DFT results

## amorphous form of InGaZnO<sub>4</sub>, O atom (bonded to 1 In, 1 Ga and 1 Zn; 3.04 Å from the defect) at interstitial H (charge -1; as H on metal; nearest metals Zn at 1.7 Å, In at 1.9 Å, Zn at 2.6 Å, Zn at 3.4 Å and Ga at 3.4 Å)
HSE06 on r2SCAN geometries results
remark: such values missed their lab check; a learned potential made the glass; usually not the lowest form at this charge
¹⁷O NMR quadrupolar coupling parameter C_Q: 3.74 MHz